Calculated properties

We ran r²SCAN on Po2Te in P-3m1 and found that its spin polarisation of the current, negative for the minority spin is 0.00 %, its lowest plasma frequency of any direction is 6.59 eV, its highest plasma frequency of any direction is 7.02 eV, its resistivity times mean free path is 13.8 10⁻¹⁶ Ω m², its resistivity times mean free path, along the best axis is 12.2 10⁻¹⁶ Ω m² and its resistivity times mean free path, along the worst axis is 14.7 10⁻¹⁶ Ω m².